Computed values

adsorbed N on the stepped (211) face of Rh, 1.4 × 10¹⁴ N atoms/cm², lowest-energy position
functional: rev-vdW-DF2
remark: this method missed its lab check on pure metals
energy of adsorption per nitrogen atom from NH3 gas with 3/2 H2 gas given off (negative for an exothermic process): 0.07 eV